First-principles data

Task: estimate the r2SCAN+rVV10 result for Au18Ba3Cs2 (R-3m, no. 166).
Answer: bulk modulus 48 GPa

Q: What does r2SCAN+rVV10 give for BiTiNa (I4/mmm, no. 139) (remark: the magnetic order is undecided)?
A: The largest atomic moment is 1.13 μB, the magnetisation is 0.21 T and the size of the spin polarisation at Fermi level is 66 %.

Task: estimate the DFT (r2SCAN) result for GaBe2Si2N5 (Cc, no. 9).
Answer: density 3.99 g/cm³, energy above competing phases 34 meV/atom and cohesive energy 5.59 eV/atom

Q: What does DFT-PBEsol give for Zr5U4C9 (I4/mmm, no. 139)?
A: The energy of formation is -0.56 eV/atom.

Task: estimate the DFT (r2SCAN) result for the (120) surface of BaMg2Al2N4 (P4/m).
Answer: surface energy 1.18 J/m2

Task: estimate the DFT (r2SCAN) result for a (10-17)-oriented Li12Ge2S5 surface (R-3m, no. 166).
Answer: surface energy 0.44 J/m2

Task: estimate the hybrid DFT (HSE06) result for B2CS (Pmc21, no. 26).
Answer: calculated least direct gap 3.25 eV

Task: estimate the r2SCAN+rVV10 result for a (001)-oriented V5GaF24 surface (P-1, no. 2).
Answer: semilocal ionisation energy 8.49 eV and semilocal electron affinity 8.32 eV